Calculated properties

When Li₁₁Ti₂₄N₃₆ [Cmm2] is calculated with DFT-r2SCAN, the elastic shear modulus is 141 GPa and the Young modulus is 345 GPa.